Calculated properties

The reaction GeH4(g) → GeH3* + H* (dissociative adsorption; GeH3 goes to the C atom and H to the Si atom) at an atom of a step's edge and the lower terrace's nearest (bare C and bare Si) on otherwise hydrogen-terminated 4H-SiC(0001) surface with steps one bilayer high (2.62 nm² slab cell) was studied in transition-state theory on HSE06-D3(BJ)//r²SCAN+rVV10 (remark: r2SCAN+rVV10 missed its lab check on barriers; a barrierless path may exist; a lower path may exist), where its log10 of the rate of crossing the barrier in s⁻¹ (from the gas at 1 Torr, per free site, 1100 °C) equals 4.4, its log10 of the rate of crossing the barrier in s⁻¹ (from the gas at 1 Torr, per free site, 1350 °C) equals 4.4 and its log10 of the rate of crossing the barrier in s⁻¹ (from the gas at 1 Torr, per free site, 1600 °C) equals 4.4.
Within transition-state theory on r²SCAN+rVV10, the reaction SiH4(g) → SiH3* + H* (dissociative adsorption) at two neighbouring top atoms (bare Si and bare Si) on otherwise H-saturated Si(111) (1.15 nm² slab cell) (remark: this method missed its lab check on barriers) is found to have a log10 of the rate of crossing the barrier in s⁻¹ (from the gas at 1 Torr, per free site, 400 °C) of 3.0, a log10 of the rate of crossing the barrier in s⁻¹ (from the gas at 1 Torr, per free site, 600 °C) of 3.1, a log10 of the rate of crossing the barrier in s⁻¹ (from the gas at 1 Torr, per free site, 800 °C) of 3.2, a log10 of the rate of crossing the barrier in s⁻¹ (from the gas at 1 Torr, per free site, 1000 °C) of 3.4 and a log10 of the rate constant of crossing the barrier in s⁻¹ (from the adsorbed state, 400 °C) of 10.1.
The reaction O-HfCl3* + H2O → O-HfCl2(OH)* + HCl (co-reactant's ligand exchange; following O-H* + HfCl4 → O-HfCl3* + HCl; the grafted Hf is bonded to two O and one OH of the surface) on amorphous Ta2O5 with 4.7 OH/nm² (1.27 nm² slab cell) was studied in transition-state theory on r²SCAN+rVV10 (remark: this method missed its lab check on barriers; a lower path may exist; one patch of a glass that a learned potential made; other bonds change too; the barrier may be largely the molecule's release from another site; the products lie above the transition state), where its log10 of the rate of crossing the barrier in s⁻¹ (from the gas at 1 Torr, per free site, 200 °C) equals 2.7, its log10 of the rate of crossing the barrier in s⁻¹ (from the gas at 1 Torr, per free site, 300 °C) equals 2.7, its log10 of the rate of crossing the barrier in s⁻¹ (from the gas at 1 Torr, per free site, 400 °C) equals 2.6, its log10 of the rate constant of crossing the barrier in s⁻¹ (from the adsorbed state, 100 °C) equals 1.6, its log10 of the rate constant of crossing the barrier in s⁻¹ (from the adsorbed state, 200 °C) equals 4.0 and its log10 of the rate constant of crossing the barrier in s⁻¹ (from the adsorbed state, 300 °C) equals 5.5.
The etch step (*O)3Si(CH3) + HF(g) → (*O)2SiF(CH3) + *OH (HF breaking the Si-O back bond) on α-cristobalite SiO2(101) surface with 4.9 single silanols/nm² (periodic slab with a lateral area of 1.63 nm²) was studied in transition-state theory on HSE06-D3(BJ)//r²SCAN+rVV10 with a ωB97M-V cluster correction (remark: r2SCAN+rVV10 missed its lab check on barriers), where its log10 of the rate of crossing the barrier in s⁻¹ (from the gas at 1 Torr, per free site, 25 °C) equals -15.4, its log10 of the rate of crossing the barrier in s⁻¹ (from the gas at 1 Torr, per free site, 250 °C) equals -7.8, its log10 of the rate of crossing the barrier in s⁻¹ (from the gas at 1 Torr, per free site, 600 °C) equals -3.7, its log10 of the rate constant of crossing the barrier in s⁻¹ (from the adsorbed state, 25 °C) equals -14.4, its log10 of the rate constant of crossing the barrier in s⁻¹ (from the adsorbed state, 250 °C) equals -3.0 and its log10 of the rate constant of crossing the barrier in s⁻¹ (from the adsorbed state, 600 °C) equals 3.1.